DFT results

At the r2SCAN+U level, ZnFe5O8 [F-43m] shows a mass per unit volume of 5.16 g/cm³ and a signed distance to the hull of all other phases (positive above) of 8 meV per atom.

According to r²SCAN, Fe2Ge [Pbcm] has a mass per unit volume of 8.04 g/cm³, a signed distance to the hull of all other phases (positive above) of 110 meV per atom, an E_coh per atom of 4.36 eV/atom and a density of states at the Fermi level of 0.64 per eV per atom.

According to r²SCAN, In2RuO5 [Pnma] has a mass per unit volume of 7.08 g/cm³, a signed distance to the hull of all other phases (positive above) of 106 meV per atom and an E_coh per atom of 4.66 eV/atom.

In experiments on CoCO3 (R-3c), the density is 4.13 g/cm³ (sphaerocobaltite). According to r²SCAN, spherocobaltite (cobalt carbonate) has a mass per unit volume of 4.27 g/cm³, a signed distance to the hull of all other phases (positive above) of -64 meV per atom and an E_coh per atom of 5.56 eV/atom.

At the r2SCANh level, SrHgSn [P6_3mc] shows a mass per unit volume of 7.74 g/cm³ and a signed distance to the hull of all other phases (positive above) of -37 meV per atom.

At the r²SCAN level, Sc2Ge [Pnma] shows a mass per unit volume of 4.31 g/cm³, a signed distance to the hull of all other phases (positive above) of 57 meV per atom, an E_coh per atom of 4.74 eV/atom and a density of states at the Fermi level of 0.44 per eV per atom.

At the r2SCAN+U+rVV10 level, BaDyFe4O7 [P1] shows a mass per unit volume of 5.92 g/cm³ and a signed distance to the hull of all other phases (positive above) of 60 meV per atom.

According to r2SCAN+U, Mg3VO4 [P2/c] has a mass per unit volume of 4.11 g/cm³ and a signed distance to the hull of all other phases (positive above) of 4 meV per atom.